Simulation summary

SrTiO$_3$ perovskite, (111) film clamped to the lattice of SrVO3, space group P-1, pseudocubic axes a ≤ b ≤ c, single domain at 0 K and fixed strain
functional: PBEsol
remark: the same calculation in r2SCAN+rVV10 missed its lab check; a very soft mode makes the permittivity uncertain normal to the film; functionals disagree over twofold along one direction; omits the quantum motion that keeps real SrTiO3 non-polar
lowest principal static permittivity: 273
middle principal static permittivity: 387
highest principal static permittivity: 830